HSE run on monoclinic Ge₂Te₅ (space group C2/m), applied [100]–[010] shear of +1.8% finished: calculated minimum vertical band gap = 0.730 eV, strain energy per atom = 0.086 meV per atom, shear stress = 0.235 GPa
mBJ run on BeZn2SeTe2 (space group Imm2) finished: calculated minimum vertical band gap = 2.455 eV
r2SCANh run on rhombohedral Al₂Ga₄PSb₅ (space group R3), -4.5% biaxial strain parallel to (101̄0) finished: calculated minimum vertical band gap = 0.501 eV
r²SCAN run on orthorhombic AlBN₂ (space group Pca2₁), -3% biaxial strain parallel to (001) finished: calculated minimum vertical band gap = 5.674 eV
HSE06+D3 run on HfPt2S2Se4 (space group P3m1), at 0.5 GPa finished: calculated minimum vertical band gap = 1.500 eV
PBEsol0 run on C3H5NTe2 (space group P-1), at 2 GPa finished: calculated minimum vertical band gap = 3.400 eV
HSE run on orthorhombic AsAuCs₂ (space group Cmcm), at the lattice parameters of Cs₂AuSb finished: calculated minimum vertical band gap = 1.169 eV, hole effective mass (harmonic mean over directions) = 1.164 m0
HSE run on orthorhombic CdMgTe₂ (space group Amm2), uniaxial strain ε = +1% along [010] finished: calculated minimum vertical band gap = 2.174 eV, optical transition energy (median) = 5.564 eV, strain energy per atom = 0.218 meV per atom, stress along the uniaxial loading direction (positive for tension) = 0.237 GPa
evGW0@r2SCAN run on hexagonal AgAl₂CuO₄ (space group P6̄m2) finished: calculated minimum vertical band gap = 2.681 eV
HSE run on monoclinic Ca₂NSbZn (space group P2₁/m), -0.5% biaxial strain parallel to (100) finished: calculated minimum vertical band gap = 1.409 eV, strain energy per atom = 0.410 meV per atom, average in-plane normal stress (+ tensile, − compressive) = -0.536 GPa
DFT-LDA run on rhombohedral GaIn₃SSe₃ (space group R3m), applied [112̄0]–[0001] shear of +2.4% finished: calculated minimum vertical band gap = 0.335 eV
rev-vdW-DF2 run on Sr3Bi2Se6 (space group R-3m), +1.2% uniaxial strain along [1-100] finished: calculated minimum vertical band gap = 0.578 eV
HSE run on tetragonal CaF₄Sr (space group P4/mmm), -2% biaxial strain parallel to (001) finished: calculated minimum vertical band gap = 9.201 eV, hole effective mass (harmonic mean over directions) = 2.051 m0, strain energy per atom = 5.990 meV per atom, average in-plane normal stress (+ tensile, − compressive) = -3.288 GPa
SCAN+rVV10 run on monoclinic KO₈P₃ (space group C2/m) finished: calculated minimum vertical band gap = 5.727 eV
DD-r2SCANH run on wurtzite-derived Mg₂N₃P, +2.4% biaxial strain parallel to (100) finished: calculated minimum vertical band gap = 6.726 eV
PBEsol+U run on cubic CdO₆SrTaY (space group F4̄3m), at the lattice parameters of SrMgYTaO₆ finished: calculated minimum vertical band gap = 1.984 eV
HSE run on trigonal F₆FePt (space group P3̄1c), without spin polarization finished: calculated minimum vertical band gap = 2.529 eV
HSE run on La4SnPbO10 (space group P2/m), +3% uniaxial strain along [010] finished: calculated minimum vertical band gap = 2.652 eV, hole effective mass (harmonic mean over directions) = 1.779 m0, strain energy per atom = 8.822 meV per atom, stress along the uniaxial loading direction (positive for tension) = 6.787 GPa
rev-vdW-DF2 run on monoclinic As₄Se₅ (space group P2₁/m) finished: calculated minimum vertical band gap = 1.074 eV
SCAN run on orthorhombic Cl₂HNa (space group Pnnm), uniaxial strain ε = +3% along [010] finished: calculated minimum vertical band gap = 6.177 eV
SG4 run on chalcopyrite AGS, ε_biax = +1.6% in the (100) plane, all other strains zero finished: calculated minimum vertical band gap = 0.941 eV; vs observed: unstrained AgGaS2 (I-42d): band gap = 2.73 eV (direct)
rVV10 run on orthorhombic BrISn (space group Pnma), +1.5% biaxial strain parallel to (001) finished: calculated minimum vertical band gap = 2.204 eV
AM05 run on trigonal AgH₆IrLi₂ (space group P3̄m1), +1% biaxial strain parallel to (0001) finished: calculated minimum vertical band gap = 2.540 eV
HSE12s run on triclinic As₂Ga₃InPSb (space group P1) finished: calculated minimum vertical band gap = 0.977 eV